According to DFT-PBEsol, VCuAs in P4/nmm, no. 129 has a θD from elastic constants of 353.1 K.
At the vdW-DF2 level, KBeP in P-6m2 shows a θD from elastic constants of 481.4 K.
At the DFT-r2SCAN level, InAl2PAs2 in P3m1, no. 156 shows a θD from elastic constants of 361.9 K.
At the DFT-PBEsol level, AuAgCu2 in P4/mmm, no. 123 shows a θD from elastic constants of 252.6 K.
According to SevenNet-l3i5 (machine-learned potential), AlB3Sb3As in Pm has a θD from elastic constants of 320.6 K.
According to DFT-PBEsol, Y2PdAg in P4/mmm, no. 123 has a θD from elastic constants of 235.5 K.
At the DFT-PBEsol level, Ba4CaBi2O2 in P4/mmm, no. 123 shows a θD from elastic constants of 189.2 K.
According to DFT-PBEsol, K5H4Cl in Immm has a θD from elastic constants of 290.7 K.
At the DFT-r2SCAN level, LaRhF6 in R-3, no. 148 (remark: doubtful: it relaxed to a cell whose proportions differ from the given one's by over 8%) shows a θD from elastic constants of 199.6 K.
According to DFT-PBEsol, La2InGe in P4/mmm has a θD from elastic constants of 228.3 K.
According to DFT-PBEsol, TiV2C in Cmcm, no. 63 has a θD from elastic constants of 672.0 K.
According to DFT-r2SCAN, Ga3BN2P2 in P-4m2, no. 115 has a θD from elastic constants of 630.7 K.
At the DFT-r2SCAN level, Ta5Pt in Cmmm, no. 65 shows a θD from elastic constants of 263.9 K.
According to DFT-PBEsol, TaTiC2 in Pmmn has a θD from elastic constants of 705.4 K.
At the DFT-PBEsol level, Ta5NbN6 in Imm2 shows a θD from elastic constants of 562.2 K.
According to DFT-PBEsol, Ba2LuWO6 in C2/m, no. 12 has a θD from elastic constants of 435.5 K.
At the DFT-HSE06 level, TiAuAl2 in P4/mmm, no. 123 shows a θD from elastic constants of 402.5 K.
At the vdW-DF3-opt1 level, zinc indium selenide in P-42m, no. 111 shows a θD from elastic constants of 214.8 K.
At the DFT-PBEsol level, Y4AsP2Te in Cmmm, no. 65 shows a θD from elastic constants of 366.2 K.
At the PET-OMat-S (machine-learned potential) level, lithium nickel oxide in P21/c, no. 14 shows a θD from elastic constants of 637.4 K.
According to DFT-PBEsol, MgAgZn in P-6m2, no. 187 has a θD from elastic constants of 301.1 K.
According to GFN1-xTB (tight binding), BAl3P2As2 in Pmm2, no. 25 has a θD from elastic constants of 370.9 K.
According to DFT-PBEsol, MgWRh2 in P4/mmm, no. 123 has a θD from elastic constants of 400.0 K.
According to DFT-PBEsol, TaIr2Ni in P4/mmm, no. 123 has a θD from elastic constants of 402.9 K.